Computed values

[r2SCAN meta-GGA] YGeNO2 (space group Imma, no. 74): ΔE_f = -1.99 eV/atom
[DFT (PBEsol)] ScRhAu2 (space group P4/mmm, no. 123): K_0 = 176 GPa
[HSE06 hybrid DFT] Sr2CaSe3 (space group P-3m1, no. 164), in the Sr2CaS3 lattice: computed E_g = 2.73 eV
[DFT (PBEsol)] LiOsF6 (space group P312, no. 149) (remark: doubtful: two programs disagree under PBEsol): max. atomic spin moment m_s = 1.586 Bohr magnetons
[PET-OMat-S (machine-learned potential)] KRhSe2 (space group P-3m1, no. 164): lowest optical-branch frequency at the BZ center (negative for an imaginary mode) = 90.87 cm-1, average κ_L at 300 K = 6.418 W/m·K, basal-plane (⊥ c) lattice thermal conductivity at T = 300 K = 8.617 W/m·K, lattice thermal conductivity κ_L along c at 300 K = 2.020 W/m·K, average κ_L at 300 K (isotopically pure) = 6.579 W/m·K
[OFR2] LaIrBiO6 (space group P312, no. 149): average DOS within approximately ±0.2 eV of the Fermi level = 0.471 states/eV per atom, spin polarization around the Fermi energy = -62.43 %, max. atomic spin moment m_s = 0.590 Bohr magnetons
[PBEsol+D3(BJ)] RbLiGeF6 (space group P312): volume = 15.2 Å^3/atom
[evGW0@r2SCAN] Sr2CdBi2 (space group Cmc21, no. 36): computed E_g = 0.42 eV
[DFT (PBEsol)] Hf3C2N (space group I4/mmm, no. 139): Poisson's ratio (Voigt–Reuss–Hill average) = 0.192, polycrystalline P-wave velocity = 6.332 km/s, S-wave velocity of the polycrystalline material = 3.908 km/s, elastic Debye temperature θ_D = 561.2 K
[SevenNet-0 (machine-learned potential)] Ag5Pb (space group R32, no. 155): volume = 19.8 Å^3/atom
[SevenNet-l3i5+D3(BJ) (machine-learned potential)] LiRuF6 (space group P312, no. 149), under biaxial strain of +2.4% in the (0001) plane: volume = 12.5 Å^3/atom
[r2SCAN meta-GGA] Al2GeTe (space group I-42d, no. 122): lowest optical-branch frequency at the BZ center (negative for an imaginary mode) = 77.85 cm-1, one-third of the trace of the high-frequency dielectric tensor = 10.07, static refractive index n(0) averaged over directions = 3.174
[DFT (PBEsol)] Hf2TiC3 (space group I4/mmm, no. 139): electron-phonon resistivity at 300 K = 19.7 μΩ·cm
[vdW-DF3-opt2] Cs4TlI4Cl (space group I4, no. 79), -1.6% uniaxial strain parallel to [100]: computed E_g = 3.58 eV
[rVV10] GeSc2SeTe3 (space group R3m): volume = 29.2 Å^3/atom
[EAM (force field)] Ni5Al (space group Cmmm, no. 65), -4.5% uniaxial strain parallel to [001]: volume = 10.9 Å^3/atom
[DFT-LDA] Co6N (space group P-31m, no. 162): total magnetic moment per atom = 0.96 μB per atom
[HSE06 hybrid DFT] ScInAl2O6 (space group P-3m1, no. 164), external pressure of 8 GPa: cell parameter a = 3.200 Å, cell parameter along the c axis = 11.54 Å, crystal density = 5.026 g/cm3, avg. NN distance r_NN = 1.899 Å, shortest Al–neighbor distance in the first coordination shell = 1.834 Å, longest Al–X distance (X = first-shell neighbor) = 1.857 Å
[r2SCAN meta-GGA] PbCdSn2Te2Se2 (space group Pmmm, no. 47) (remark: doubtful: the cell and its end members may not have kept one structure): formation energy referenced to the Pmmm phases of PbCdSn2Se4 and PbCdSn2Te4 = 40.23 meV atom⁻¹
[HSE06 hybrid DFT] Sn3Ge2SiN8 (space group R3m, no. 160), external pressure of 6 GPa: computed minimum vertical band gap = 2.182 eV
[DFT (PBEsol)] Ti5In (space group P4/mmm, no. 123): lowest optical-branch frequency at the BZ center (negative for an imaginary mode) = 99.93 cm-1
[BLYP] Ti6NbMo2Ni3 (space group Cmmm, no. 65): average DOS within approximately ±0.4 eV of the Fermi level = 1.030 states/eV per atom
[r2SCAN meta-GGA] CaAuGe (space group P-6m2, no. 187): average DOS within approximately ±0.2 eV of the Fermi level = 0.299 states/eV per atom, mean carrier speed at the Fermi energy = 7.377 10⁵ m/s
[r2SCAN meta-GGA] Cd6Zn2Se5Te3 (space group P3m1, no. 156): ΔE_f = -0.67 eV/atom